We ran r2SCAN+rVV10 on PdV2Se6 [C2/m] and found that its magnetization M is 0.00 μB per atom. We ran HSEsol on In<sub>4</sub>Se<sub>3</sub>S<sub>2</sub> [C2/m] and found that its magnetization M is 0.00 μB per atom. We ran r2SCAN+U on Ba<sub>24</sub>NiV<sub>7</sub>O<sub>40</sub> [I-4m2] and found that its magnetization M is 0.12 μB per atom. We ran r2SCAN meta-GGA on BaCu<sub>2</sub>Ge [P6<sub>3</sub>/mmc] and found that its magnetization M is 0.00 μB per atom. When Ag<sub>16</sub>Sn<sub>7</sub>MoTe<sub>16</sub>Se<sub>8</sub> [Pm] is calculated with r2SCAN+rVV10 (remark: the magnetic order is undecided), the magnetization M is 0.00 μB per atom. We ran r2SCAN meta-GGA on Zr<sub>15</sub>O<sub>29</sub>(TeO<sub>3</sub>) [P1] and found that its magnetization M is 0.00 μB per atom. We ran r2SCAN meta-GGA on lithium pyrosilicate [P-42<sub>1</sub>m] and found that its magnetization M is 0.00 μB per atom. We ran r2SCAN+rVV10 on RbAs [P2<sub>1</sub>2<sub>1</sub>2<sub>1</sub>] and found that its magnetization M is 0.00 μB per atom. When LiRh<sub>2</sub>Si<sub>2</sub> [P4/mbm] is calculated with GGA-PBEsol, the magnetization M is 0.00 μB per atom. When GdPdIn [P-62m] is calculated with r2SCAN meta-GGA, the magnetization M is 2.49 μB per atom. When NaTbP<sub>2</sub>S<sub>6</sub> [P-1] is calculated with r2SCAN meta-GGA (remark: 4f moments left out), the magnetization M is 0.00 μB per atom. We ran r2SCAN meta-GGA on Hg<sub>2</sub>SnSiP<sub>4</sub> [I-4] and found that its magnetization M is 0.00 μB per atom. We ran r2SCAN meta-GGA on Y<sub>10</sub>Ge<sub>3</sub>Si<sub>3</sub> [P-62m] and found that its magnetization M is 0.00 μB per atom. When Y16TiMo15O48 [P-1] is calculated with r2SCAN meta-GGA, the magnetization M is 0.03 μB per atom. When ZrNiIr [P6<sub>3</sub>/mmc] is calculated with r2SCAN meta-GGA, the magnetization M is 0.00 μB per atom. When Sr<sub>7</sub>MgSn<sub>8</sub>F<sub>48</sub> [Fm-3m] is calculated with r2SCAN0, the magnetization M is 0.00 μB per atom.